Crystal	Space group	Method	Result
LiSrPuO5	C2/c	r2SCAN	net magnetic moment μ 0.00 μB per atom
monoclinic Ca3Ru2Ge4	C2/m	r2SCAN	E_f -0.60 eV per atom
rhombohedral Pd4GaAl3	R3	r2SCAN	elastic stiffness C15 0.1 GPa
La3Ru2Cu	P4/mmm	r2SCAN	shortest La–Ru bond length 3.01 Å; shortest La–Cu bond length 3.19 Å
LaRu4P12	Im-3	r2SCAN	real permittivity ε′ at 633 nm 23; imaginary dielectric function ε_2(633 nm) 5.4
tetragonal NiIr2Zn4	I4/mmm	r2SCAN	mean Bader effective charge Q_B of Ni -0.10 e; mean Bader effective charge Q_B of Ir -0.88 e; mean Bader effective charge Q_B of Zn 0.46 e
tetragonal NbOs2Ir	P4/mmm	r2SCAN	density of states at the Fermi energy including spin-orbit interaction 0.78 per eV per atom; E_coh with spin-orbit coupling 7.39 eV per atom
PdAg2Al6	Immm	r2SCAN	optical absorption per unit volume of a small spherical particle in water between 400 and 700 nm 20 μm²/μm³; optical absorption per unit volume of a small spherical particle in water between 700 and 1350 nm 1.9 μm²/μm³